compound & space group & case & functional & result & observed \\
\hline
Al2Te3 (aluminum telluride) & Cc & under 1.5 GPa & DFT (r2SCAN) & cell length a 7.213 Å; unit-cell parameter b 12.61 Å; c 7.192 Å; theoretical density 4.681 g/cm³; mean NN distance 2.584 Å; minimum first-shell coordination distance d_min of Al 2.538 Å & Al2Te3 (phase not stated) at ambient pressure: density = 4.5 g/cm³ (300 K) \\
AgIrS2 & R-3m & - & DFT (r2SCAN) & cell length a 3.571 Å; c 21.30 Å; theoretical density 7.711 g/cm³; mean NN distance 2.373 Å & - \\